First-principles data

La2SSeH2 (P-3m1) by optPBE-vdW => average volume per atom 19.2 Å^3/atom
TaVMoRu (F-43m) by GGA-PBEsol => E_f -0.27 eV per atom
Ni2B (I4/mcm), under uniaxial strain of -1.2% in the [001] direction by HISS => wavenumber of the lowest-lying optical phonon at the Brillouin zone centre (negative if imaginary) 145.3 cm^-1
Pt7Ni2 (P-31m), +1.6% isotropic strain within the (11-20) plane by r²SCAN => average volume per atom 14.8 Å^3/atom